DFT results

compound	system	theory	remark	result	experiment
cubic zinc sulfide	iron-on-zinc substitution (Fe_Zn)	HSE06	less sure for a partly filled d or f shell; the host's gap may be too narrow; this method missed its lab check	charge-state transition level (+1/0) referenced to the VBM 0.66 eV; charge-state transition level (+1/0) under the CBM 2.71 eV; charge-state transition level (0/−1) referenced to the VBM 3.21 eV; charge-state transition level (0/−1) under the CBM 0.16 eV	ZnS (phase not stated): defect level above the valence band = 1.75 eV (for Fe, single donor (0/+)), defect level above the valence band = 2.01 eV (for Fe, donor (0/+), substitutional on cation site)
clean Si0.5Ge0.5(100)-p(2×2) with buckled dimers	C atom (bonded to 3 H and Si; one of 6 alike) of intact adsorbed SiMe3(NHSiMe3), coverage 0.82 per nm²	PBEsol ΔSCF on r2SCAN+rVV10 geometries	not checked against measurements; one random arrangement of the alloy	core-level C 1s binding-energy shift (relative to C bonded to 3 H and Si in gaseous SiMe3(NHSiMe3)) 0.05 eV	-
amorphous In-Ga mixed oxide with a molar In-to-Ga ratio of 1:5	O atom (bonded to 2 In and 1 Ga; 3.55 Å from the defect) at interstitial H (charge +1; as a hydroxyl; nearest metals Ga at 2.4 Å, In at 2.6 Å, Ga at 2.7 Å, Ga at 2.9 Å and Ga at 3.0 Å)	LAK on r2SCAN geometries	such values missed their lab check; a learned potential made the glass	C_Q(¹⁷O) 4.34 MHz	-
baddeleyite-type hafnium oxide	oxygen–titanium complex (O_i–Ti_Hf), charge -1, spin 1/2, about C1 symmetry, nucleus: O with 2 O at 2.03 to 2.30 Å and 3 Hf at 2.12 to 2.32 Å, part of the defect and with the most spin	HSE06	this charge is never the stable one	isotropic hyperfine interaction with the oxygen-17 nucleus -58.2 MHz; uniaxial hyperfine constant b of the oxygen-17 nucleus (A∥ = a + 2b) -95.9 MHz; oxygen-17 quadrupole coupling constant (QCC) -8.63 MHz; asymmetry parameter of the electric-field-gradient (EFG) tensor 0.26; ∫(ρ↑ − ρ↓) dV over the atom's Voronoi cell 0.590 electrons; s-projected spin magnetization within the atom's PAW sphere 0.011 electrons	-